{"formula": "Fe2PtCu", "sg": "Pmmn", "xc": "r2SCAN", "Bader partial charge averaged over Fe sites [e]": 0.53, "Bader partial charge averaged over Pt sites [e]": -1.06, "Bader partial charge averaged over Cu sites [e]": 0.00}
{"formula": "Ba2Rh2Sb", "sg": "C2/c", "xc": "r2SCAN+rVV10", "unscreened Drude ħω_p [eV]": 1.63, "smallest eigenvalue of the unscreened plasma frequency tensor [eV]": 1.29, "lowest volume plasmon energy E_p [eV]": 10.82, "solar absorptivity of the opaque material [%]": 49, "daylight transmittance of a 10 nm film [%]": 28, "spectral width of the indefinite-permittivity range [eV]": 0.00}
{"formula": "AgC5O3NH4S", "sg": "C2", "xc": "r2SCAN+rVV10", "Ag 4d PDOS per atom integrated over occupied states": 9.9, "centre of gravity of the occupied Ag 4d states with respect to the top of the valence band [eV]": -1.60, "C 2p PDOS per atom integrated over occupied states": 2.7, "centre of gravity of the occupied C 2p states with respect to the top of the valence band [eV]": -5.50, "O 2p PDOS per atom integrated over occupied states": 4.8, "centre of gravity of the occupied O 2p states with respect to the top of the valence band [eV]": -3.78}
{"formula": "InCl2", "sg": "Pnna", "xc": "r2SCAN+rVV10", "effective hole mass along the crystallographic c axis [m₀]": 0.82, "effective hole mass parallel to a [m₀]": 2.2, "hole effective mass along the b axis [m₀]": 16}